{"formula": "SnSc₃Zr₃Mg", "sg": "Pm", "xc": "rSCAN", "remark": "doubtful: it includes the strain energy of another functional's geometry", "energy of mixing from MgZr6Sn and MgSc6Sn in the P-6m2 structure [meV/atom]": 31.35}
{"formula": "SnScZr₅Mg", "sg": "Amm2", "xc": "AM05", "remark": "doubtful: it includes the strain energy of another functional's geometry", "energy of mixing from MgZr6Sn and MgSc6Sn in the P-6m2 structure [meV/atom]": 13.93}
{"formula": "SnSc₅ZrMg", "sg": "Amm2", "xc": "AM05", "remark": "doubtful: it includes the strain energy of another functional's geometry", "energy of mixing from MgZr6Sn and MgSc6Sn in the P-6m2 structure [meV/atom]": 15.46}